compound	symmetry	case	theory	remark	result
CuAu-ordered GaAlN2	P-4m2	at 600 K	DFT-r2SCAN	-	median free path (heat carriers) 100 nm; median speed (heat carriers) 5.0 km/s; median lifetime (heat carriers) 21 ps
SiO2	C2221	-	DFT-r2SCAN	signs depend on the cell's orientation	Pockels coefficient (r41) 0.20 pm/V; Pockels coefficient (r63) 0.18 pm/V; Pockels coefficient (r52) 0.16 pm/V
Bi2WO6	C2/m	-	DFT-r2SCAN	-	bulk modulus 109 GPa
Ba3Co(CN)3	P63/m	-	r²SCAN + spin-orbit coupling	The undoped crystal's own electrons and holes change the coefficient by 10 μV/K or more up to 10¹⁸ per cm³ at 600 K and up to 10¹⁹ at 900 K, and the second set's often at heavier doping and lower temperature too. Those values hang on the gap, and on giving electrons and holes the same relaxation time. r2SCAN usually makes a gap too narrow. HSE06 gives these bands a gap of 1.18 eV	undoped Seebeck coefficient with scattering by density of states (600 K) -575 μV/K; undoped Seebeck coefficient with scattering by density of states (900 K) -350 μV/K
Y4TeSe5	C2/m	at 600 K	r²SCAN+rVV10	-	median speed (heat carriers along the best direction) 1.6 km/s; median lifetime (heat carriers along the best direction) 4.8 ps
Ag2SiSe3	Cmc21	-	DFT-r2SCAN	-	refractive indices for light polarised (along a) 2.683; refractive indices for light polarised (along b) 2.733; refractive indices for light polarised (along c) 2.851
Zn2GaTaN4	Pmn21	for T = 600 K	DFT-r2SCAN	-	lattice thermal conductivity 18 W/(m K); isotopically pure lattice thermal conductivity 18 W/(m K); lattice thermal conductivity in 100 nm grains 8.9 W/(m K); lattice thermal diffusivity 5.6 mm²/s; isochoric heat capacity 3.11 MJ/(m³ K); heat capacity weighted anharmonic linewidth percent of frequency 1.3
As2P	C2/m	for T = 600 K	r²SCAN+rVV10	-	cubic forces at classical thermal displacements percent of harmonic 20; four phonon percent of heat carrying phonons scattering 17; tunnelling percent of conductivity 1
grattarolaite (Fe3O3(PO4))	R3m	-	r²SCAN+U	-	highest mode slope 5.1 cm-1/GPa; highest mode Gruneisen parameter 0.72; least Gruneisen parameter of modes from 50 cm-1 -1.03; bulk modulus 153 GPa
Ba2ZrSnO6	Fm-3m	electrons	r²SCAN + spin-orbit coupling	-	Seebeck coefficient at 900 K (doping 1e+18 per cm³) -660 μV/K; Seebeck coefficient at 900 K (doping 1e+19 per cm³) -462 μV/K; Seebeck coefficient at 900 K (doping 1e+20 per cm³) -272 μV/K; Seebeck coefficient at 900 K (doping 1e+21 per cm³) -131 μV/K
PrOs2Si2	I4/mmm	-	DFT-r2SCAN	-	superconducting temperature at other mu star without 4f moments (0.10) 0.00 K; superconducting temperature at other mu star without 4f moments (0.16) 0.00 K
rocksalt chromium mononitride	Fm-3m	-	DFT-r2SCAN	-	mean phonon frequency (Cr) 279 cm-1; mean phonon frequency (N) 530 cm-1
Ba3Cd2Sb4	C2/m	-	HSE06 + spin-orbit coupling	-	undoped Seebeck coefficient with scattering by density of states (300 K) -32 μV/K; undoped Seebeck coefficient with scattering by density of states (600 K) -44 μV/K; undoped Seebeck coefficient with scattering by density of states (900 K) -59 μV/K
FeAs3O9	Cc	for T = 600 K	r²SCAN+U	-	lattice thermal conductivity 1.4 W/(m K); isotopically pure lattice thermal conductivity 1.4 W/(m K); lattice thermal conductivity in 100 nm grains 1.3 W/(m K); lattice thermal diffusivity 0.51 mm²/s; isochoric heat capacity 2.70 MJ/(m³ K); heat capacity weighted anharmonic linewidth percent of frequency 6.6
alpha-calcium digermanide	-	-	r²SCAN + spin-orbit coupling	The undoped crystal's own electrons and holes change the coefficient by 10 μV/K or more up to 10²⁰ per cm³ at 300 K, up to 10²⁰ at 600 K and up to 10²⁰ at 900 K, and the second set's often at heavier doping and lower temperature too. Those values, of which some even have their sign reversed, hang on the overlap, and on giving electrons and holes the same relaxation time. r2SCAN can close a real gap. HSE06 gives these bands no gap	undoped Seebeck coefficient (a, 300 K) -55 μV/K; undoped Seebeck coefficient (a, 600 K) -90 μV/K; undoped Seebeck coefficient (a, 900 K) -109 μV/K; undoped Seebeck coefficient (c, 300 K) -11 μV/K; undoped Seebeck coefficient (c, 600 K) -12 μV/K; undoped Seebeck coefficient (c, 900 K) -5 μV/K
mercuric telluride	P3221	holes	r²SCAN + spin-orbit coupling	The undoped crystal's own electrons and holes change the coefficient by 10 μV/K or more up to 10¹⁸ per cm³ at 600 K and up to 10¹⁹ at 900 K, and the second set's often at heavier doping and lower temperature too. Those values, of which some even have their sign reversed, hang on the gap, and on giving electrons and holes the same relaxation time. r2SCAN usually makes a gap too narrow. HSE06 gives these bands a gap of 0.89 eV	Seebeck coefficient at 300 K (doping 1e+18 per cm³) 550 μV/K; Seebeck coefficient at 300 K (doping 1e+19 per cm³) 352 μV/K; Seebeck coefficient at 300 K (doping 1e+20 per cm³) 161 μV/K; Seebeck coefficient at 300 K (doping 1e+21 per cm³) 48 μV/K